{"formula": "Cs₃ZnH₅", "sg": "#140", "case": "hole trapped by its own lattice distortion", "xc": "DFT-r2SCAN", "remark": "no self-trapped carrier was found", "EST [eV]": 0.00}
{"formula": "NbSbO₄", "sg": "#33", "case": "hole trapped by its own lattice distortion", "xc": "DFT-r2SCAN", "EST [eV]": 0.43, "level position above the VBM [eV]": 1.34, "distortion energy E_dist [eV]": 0.91, "hopping barrier [eV]": 0.14}
{"formula": "ZnAl2S4", "sg": "Fd-3m", "case": "self-trapped electron", "xc": "DFT-r2SCAN", "remark": "no self-trapped carrier was found", "EST [eV]": 0.00}
{"formula": "zinc-blende GaSb", "sg": "F-43m", "case": "self-trapped electron", "xc": "r2SCAN+rVV10", "remark": "no self-trapped carrier was found", "EST [eV]": 0.00}
{"formula": "Cd₅OS₄", "sg": "#119", "case": "hole trapped by its own lattice distortion", "xc": "DFT-r2SCAN", "remark": "no self-trapped carrier was found", "EST [eV]": 0.00}
{"formula": "BaS₂ (barium disulfide)", "sg": "#15", "case": "small electron polaron", "xc": "r2SCAN+rVV10", "EST [eV]": 0.87, "energy level below the conduction band minimum [eV]": 1.86, "distortion energy E_dist [eV]": 0.99}
{"formula": "CaO₂ (calcium peroxide)", "sg": "#15", "case": "hole trapped by its own lattice distortion", "xc": "DFT-r2SCAN", "EST [eV]": 1.00, "level position above the VBM [eV]": 2.37, "distortion energy E_dist [eV]": 1.37, "hopping barrier [eV]": 0.39}
{"formula": "ZnInAlO₄", "sg": "#63", "case": "hole trapped by its own lattice distortion", "xc": "DFT-r2SCAN", "EST [eV]": 0.55, "level position above the VBM [eV]": 1.76, "distortion energy E_dist [eV]": 1.21}